Simulation summary

[binary-encounter-Bethe (BEB) theory on G0W0 levels//ωB97X-D3(BJ)] gaseous CoCp(PF3), name: (cyclopentadienyl)(trifluorophosphine)cobalt (remark: not checked against measurements): total cross section for ionization by electron impact at 50 eV = 19.1 Å², total cross section for ionization by electron impact at 70 eV = 21.1 Å², total cross section for ionization by electron impact at 100 eV = 21.5 Å², total cross section for ionization by electron impact at 200 eV = 18.5 Å², total cross section for ionization by electron impact at 500 eV = 11.8 Å², total cross section for ionization by electron impact at 1000 eV = 7.41 Å²
[binary-encounter-Bethe (BEB) theory on G0W0 levels//ωB97X-D3(BJ)] gaseous GeI, name: iodogermylidyne radical (remark: not checked against measurements): total cross section for ionization by electron impact at 50 eV = 10.3 Å², total cross section for ionization by electron impact at 70 eV = 9.81 Å², total cross section for ionization by electron impact at 100 eV = 8.75 Å², total cross section for ionization by electron impact at 200 eV = 6.14 Å², total cross section for ionization by electron impact at 500 eV = 3.29 Å², total cross section for ionization by electron impact at 1000 eV = 1.92 Å²
[binary-encounter-Bethe (BEB) theory on G0W0 levels//ωB97X-D3(BJ)] gaseous GaMe(nPr), name: methyl(propyl)gallium (remark: not checked against measurements): total cross section for ionization by electron impact at 50 eV = 15.3 Å², total cross section for ionization by electron impact at 70 eV = 16.0 Å², total cross section for ionization by electron impact at 100 eV = 15.4 Å², total cross section for ionization by electron impact at 200 eV = 12.2 Å², total cross section for ionization by electron impact at 500 eV = 7.31 Å², total cross section for ionization by electron impact at 1000 eV = 4.52 Å²
[binary-encounter-Bethe (BEB) theory on G0W0 levels//ωB97X-D3(BJ)] gaseous Ga(vinyl)2, name: divinylgallium (remark: not checked against measurements): total cross section for ionization by electron impact at 50 eV = 13.5 Å², total cross section for ionization by electron impact at 70 eV = 14.0 Å², total cross section for ionization by electron impact at 100 eV = 13.5 Å², total cross section for ionization by electron impact at 200 eV = 10.8 Å², total cross section for ionization by electron impact at 500 eV = 6.49 Å², total cross section for ionization by electron impact at 1000 eV = 4.03 Å²
[binary-encounter-Bethe (BEB) theory on G0W0 levels//ωB97X-D3(BJ)] gaseous AlMe(OEt), name: ethoxo(methyl)aluminium (remark: not checked against measurements): total cross section for ionization by electron impact at 50 eV = 13.8 Å², total cross section for ionization by electron impact at 70 eV = 14.4 Å², total cross section for ionization by electron impact at 100 eV = 13.8 Å², total cross section for ionization by electron impact at 200 eV = 10.8 Å², total cross section for ionization by electron impact at 500 eV = 6.28 Å², total cross section for ionization by electron impact at 1000 eV = 3.79 Å²
[binary-encounter-Bethe (BEB) theory on G0W0 levels//ωB97X-D3(BJ)] gaseous Zr(OH)2, name: dihydroxozirconium (remark: not checked against measurements; a ground state's spin is unsure): total cross section for ionization by electron impact at 50 eV = 9.92 Å², total cross section for ionization by electron impact at 70 eV = 10.3 Å², total cross section for ionization by electron impact at 100 eV = 10.0 Å², total cross section for ionization by electron impact at 200 eV = 8.02 Å², total cross section for ionization by electron impact at 500 eV = 4.79 Å², total cross section for ionization by electron impact at 1000 eV = 2.93 Å²
[binary-encounter-Bethe (BEB) theory on G0W0 levels//ωB97X-D3(BJ)] gaseous Co(allyl), name: (allyl)cobalt (remark: not checked against measurements): total cross section for ionization by electron impact at 50 eV = 12.9 Å², total cross section for ionization by electron impact at 70 eV = 13.6 Å², total cross section for ionization by electron impact at 100 eV = 13.5 Å², total cross section for ionization by electron impact at 200 eV = 11.2 Å², total cross section for ionization by electron impact at 500 eV = 7.04 Å², total cross section for ionization by electron impact at 1000 eV = 4.41 Å²
[binary-encounter-Bethe (BEB) theory on G0W0 levels//ωB97X-D3(BJ)] gaseous Rh(acac)(C4H6), name: (acetylacetonato)(butadiene)rhodium (remark: not checked against measurements): total cross section for ionization by electron impact at 50 eV = 32.5 Å², total cross section for ionization by electron impact at 70 eV = 34.4 Å², total cross section for ionization by electron impact at 100 eV = 33.7 Å², total cross section for ionization by electron impact at 200 eV = 27.1 Å², total cross section for ionization by electron impact at 500 eV = 16.1 Å², total cross section for ionization by electron impact at 1000 eV = 9.81 Å²
[binary-encounter-Bethe (BEB) theory on G0W0 levels//ωB97X-D3(BJ)] gaseous Ir(CO)3, name: tricarbonyliridium (remark: not checked against measurements): total cross section for ionization by electron impact at 50 eV = 14.4 Å², total cross section for ionization by electron impact at 70 eV = 15.6 Å², total cross section for ionization by electron impact at 100 eV = 15.5 Å², total cross section for ionization by electron impact at 200 eV = 12.9 Å², total cross section for ionization by electron impact at 500 eV = 7.93 Å², total cross section for ionization by electron impact at 1000 eV = 4.89 Å²
[binary-encounter-Bethe (BEB) theory on G0W0 levels//ωB97X-D3(BJ)] gaseous MoCpH(CO)2, name: dicarbonyl(cyclopentadienyl)hydridomolybdenum (remark: not checked against measurements; a ground state's spin is unsure): total cross section for ionization by electron impact at 50 eV = 23.5 Å², total cross section for ionization by electron impact at 70 eV = 24.9 Å², total cross section for ionization by electron impact at 100 eV = 24.3 Å², total cross section for ionization by electron impact at 200 eV = 19.5 Å², total cross section for ionization by electron impact at 500 eV = 11.6 Å², total cross section for ionization by electron impact at 1000 eV = 7.06 Å²
[binary-encounter-Bethe (BEB) theory on G0W0 levels//ωB97X-D3(BJ)] gaseous Rh(acac)(chd), name: (acetylacetonato)(1,3-cyclohexadiene)rhodium (remark: not checked against measurements): total cross section for ionization by electron impact at 50 eV = 37.7 Å², total cross section for ionization by electron impact at 70 eV = 39.8 Å², total cross section for ionization by electron impact at 100 eV = 38.9 Å², total cross section for ionization by electron impact at 200 eV = 31.1 Å², total cross section for ionization by electron impact at 500 eV = 18.4 Å², total cross section for ionization by electron impact at 1000 eV = 11.2 Å²
[binary-encounter-Bethe (BEB) theory on G0W0 levels//ωB97X-D3(BJ)] gaseous ReO(NH2), name: amidooxorhenium (remark: not checked against measurements): total cross section for ionization by electron impact at 50 eV = 10.0 Å², total cross section for ionization by electron impact at 70 eV = 10.5 Å², total cross section for ionization by electron impact at 100 eV = 10.2 Å², total cross section for ionization by electron impact at 200 eV = 8.24 Å², total cross section for ionization by electron impact at 500 eV = 4.93 Å², total cross section for ionization by electron impact at 1000 eV = 3.01 Å²
[binary-encounter-Bethe (BEB) theory on G0W0 levels//ωB97X-D3(BJ)] gaseous Re(OMe), name: methoxorhenium (remark: not checked against measurements): total cross section for ionization by electron impact at 50 eV = 11.6 Å², total cross section for ionization by electron impact at 70 eV = 12.0 Å², total cross section for ionization by electron impact at 100 eV = 11.5 Å², total cross section for ionization by electron impact at 200 eV = 9.05 Å², total cross section for ionization by electron impact at 500 eV = 5.33 Å², total cross section for ionization by electron impact at 1000 eV = 3.23 Å²
[binary-encounter-Bethe (BEB) theory on G0W0 levels//ωB97X-D3(BJ)] gaseous SiMe2(NC4H8), name: dimethyl(pyrrolidino)silicon (remark: not checked against measurements): total cross section for ionization by electron impact at 50 eV = 22.9 Å², total cross section for ionization by electron impact at 70 eV = 23.9 Å², total cross section for ionization by electron impact at 100 eV = 22.9 Å², total cross section for ionization by electron impact at 200 eV = 17.8 Å², total cross section for ionization by electron impact at 500 eV = 10.3 Å², total cross section for ionization by electron impact at 1000 eV = 6.17 Å²
[binary-encounter-Bethe (BEB) theory on Hartree-Fock orbitals with an ωB97M-V threshold] gaseous Ti(GeH3)(NMe2)3, name: tris(dimethylamido)(germyl)titanium (remark: not checked against measurements): total cross section for ionization by electron impact at 50 eV = 29.3 Å², total cross section for ionization by electron impact at 70 eV = 30.9 Å², total cross section for ionization by electron impact at 100 eV = 30.0 Å², total cross section for ionization by electron impact at 200 eV = 23.7 Å², total cross section for ionization by electron impact at 500 eV = 13.9 Å², total cross section for ionization by electron impact at 1000 eV = 8.42 Å²
[binary-encounter-Bethe (BEB) theory on G0W0 levels//ωB97X-D3(BJ)] gaseous W(CO)2(NO), name: dicarbonyl(nitrosyl)tungsten (remark: not checked against measurements): total cross section for ionization by electron impact at 50 eV = 15.0 Å², total cross section for ionization by electron impact at 70 eV = 16.1 Å², total cross section for ionization by electron impact at 100 eV = 16.0 Å², total cross section for ionization by electron impact at 200 eV = 13.2 Å², total cross section for ionization by electron impact at 500 eV = 7.99 Å², total cross section for ionization by electron impact at 1000 eV = 4.92 Å²
[binary-encounter-Bethe (BEB) theory on G0W0 levels//ωB97X-D3(BJ)] gaseous Nb(OH)3, name: trihydroxoniobium (remark: not checked against measurements; a ground state's spin is unsure): total cross section for ionization by electron impact at 50 eV = 11.8 Å², total cross section for ionization by electron impact at 70 eV = 12.5 Å², total cross section for ionization by electron impact at 100 eV = 12.3 Å², total cross section for ionization by electron impact at 200 eV = 10.0 Å², total cross section for ionization by electron impact at 500 eV = 6.07 Å², total cross section for ionization by electron impact at 1000 eV = 3.73 Å²
[binary-encounter-Bethe (BEB) theory on Hartree-Fock orbitals with an ωB97M-V threshold] gaseous MnCp(CO)(NCMe), name: (acetonitrile)(carbonyl)(cyclopentadienyl)manganese (remark: not checked against measurements; a ground state's spin is unsure): total cross section for ionization by electron impact at 50 eV = 20.9 Å², total cross section for ionization by electron impact at 70 eV = 22.6 Å², total cross section for ionization by electron impact at 100 eV = 22.5 Å², total cross section for ionization by electron impact at 200 eV = 18.6 Å², total cross section for ionization by electron impact at 500 eV = 11.3 Å², total cross section for ionization by electron impact at 1000 eV = 6.96 Å²
[binary-encounter-Bethe (BEB) theory on G0W0 levels//ωB97X-D3(BJ)] gaseous Cu(nacnac)(NCMe), name: (acetonitrile)(N,N'-dimethyl-2,4-pentanediiminato)copper (remark: not checked against measurements): total cross section for ionization by electron impact at 50 eV = 31.5 Å², total cross section for ionization by electron impact at 70 eV = 33.9 Å², total cross section for ionization by electron impact at 100 eV = 33.7 Å², total cross section for ionization by electron impact at 200 eV = 28.0 Å², total cross section for ionization by electron impact at 500 eV = 17.3 Å², total cross section for ionization by electron impact at 1000 eV = 10.7 Å²
[binary-encounter-Bethe (BEB) theory on G0W0 levels//ωB97X-D3(BJ)] gaseous ZrBr2, name: zirconium dibromide (remark: not checked against measurements): total cross section for ionization by electron impact at 50 eV = 14.2 Å², total cross section for ionization by electron impact at 70 eV = 14.2 Å², total cross section for ionization by electron impact at 100 eV = 13.2 Å², total cross section for ionization by electron impact at 200 eV = 9.80 Å², total cross section for ionization by electron impact at 500 eV = 5.48 Å², total cross section for ionization by electron impact at 1000 eV = 3.26 Å²
[binary-encounter-Bethe (BEB) theory on G0W0 levels//ωB97X-D3(BJ)] gaseous TiCp, name: (cyclopentadienyl)titanium (remark: not checked against measurements; a ground state's spin is unsure): total cross section for ionization by electron impact at 50 eV = 16.4 Å², total cross section for ionization by electron impact at 70 eV = 16.9 Å², total cross section for ionization by electron impact at 100 eV = 16.1 Å², total cross section for ionization by electron impact at 200 eV = 12.6 Å², total cross section for ionization by electron impact at 500 eV = 7.38 Å², total cross section for ionization by electron impact at 1000 eV = 4.47 Å²
[binary-encounter-Bethe (BEB) theory on G0W0 levels//ωB97X-D3(BJ)] gaseous Ti(NMe2)2, name: bis(dimethylamido)titanium (remark: not checked against measurements): total cross section for ionization by electron impact at 50 eV = 21.9 Å², total cross section for ionization by electron impact at 70 eV = 23.0 Å², total cross section for ionization by electron impact at 100 eV = 22.2 Å², total cross section for ionization by electron impact at 200 eV = 17.6 Å², total cross section for ionization by electron impact at 500 eV = 10.3 Å², total cross section for ionization by electron impact at 1000 eV = 6.25 Å²
[binary-encounter-Bethe (BEB) theory on G0W0 levels//ωB97X-D3(BJ)] gaseous W(CO)5(PH3), name: pentacarbonyl(phosphine)tungsten (remark: not checked against measurements): total cross section for ionization by electron impact at 50 eV = 24.4 Å², total cross section for ionization by electron impact at 70 eV = 26.2 Å², total cross section for ionization by electron impact at 100 eV = 25.9 Å², total cross section for ionization by electron impact at 200 eV = 21.2 Å², total cross section for ionization by electron impact at 500 eV = 12.8 Å², total cross section for ionization by electron impact at 1000 eV = 7.85 Å²
[binary-encounter-Bethe (BEB) theory on G0W0 levels//ωB97X-D3(BJ)] gaseous SnMe2(iPr), name: isopropyldimethyltin (remark: not checked against measurements): total cross section for ionization by electron impact at 50 eV = 20.0 Å², total cross section for ionization by electron impact at 70 eV = 20.5 Å², total cross section for ionization by electron impact at 100 eV = 19.4 Å², total cross section for ionization by electron impact at 200 eV = 14.8 Å², total cross section for ionization by electron impact at 500 eV = 8.43 Å², total cross section for ionization by electron impact at 1000 eV = 5.04 Å²